DFT results

Task: estimate the r2SCAN result for the asymmetric 52.2° grain boundary (5 -11 3)/(-5 -9 7) (Σ31) in L12 Al3Sc (remark: not checked against measurements).
Answer: grain boundary formation energy 1.06 J m⁻²

Task: estimate the PBEsol result for an asymmetric Σ3 (552)//(112) tilt boundary about [11̄0] in BCC Mo (remark: the same calculation in r2SCAN missed its lab check).
Answer: σGB (grain boundary energy) 1.894 J m⁻²

Q: What does PBEsol give for the Σ31 (7-32)[11-2] symmetric tilt grain boundary in CsCl-type RuAl (remark: not checked against measurements)?
A: The σGB (grain boundary energy) is 1.749 J m⁻².

Q: What does r2SCAN give for the (11-21) twin boundary in WC-type WC (remark: not checked against measurements)?
A: The grain boundary formation energy is 2.801 J m⁻² and the interfacial excess volume per unit area is 0.16 angstrom.